## Ni at the Σ5 (310)[001] symmetric tilt grain boundary in fcc Rh, occupying Rh lattice sites, 4.38 solutes per nm²
r2SCAN + Landauer transport results
remark: this method missed its lab check on pure metals' clean boundaries; the functionals differ widely on the added resistance; what a magnetic solute adds depends strongly on the functional; the functionals differ on the solute's moment; may not be converged
specific resistance for spin-up electrons: 1.15 fΩ m²
spin-down specific resistance: 0.997 fΩ m²

## Co at the symmetric Σ11 (113)[1-10] tilt GB in face-centered cubic Cu, occupying Cu lattice sites, 1.18 solutes per nm²
LDA + Landauer transport results
remark: the same calculation in r2SCAN missed its lab check on pure metals' clean boundaries; the solute hardly binds there; the solute's site lies off the boundary plane; the functionals differ widely on the added resistance; what a magnetic solute adds depends strongly on the functional; may not be converged
specific resistance for spin-up electrons: 0.150 fΩ m²
spin-down specific resistance: 0.495 fΩ m²